Formula, Symmetry, System, Functional, Remark, Result
FeCoAl2, P4/mmm, "Ir substituting for Co, 1 in 8", r²SCAN, doubtful, DOS near EF (about ±0.4 eV) 0.511 states/eV per atom; DOS spin polarization near EF -55.57 %; net spin magnetic moment per cell 5.529 Bohr magnetons; max. atomic spin moment ms 1.389 Bohr magnetons
WMo2O8, -, "neutral V_O (2-fold site) in a sheet, calculated in a cell of 33 atoms", AM05, -, DOS near EF (about ±0.4 eV) 0.271 states/eV per atom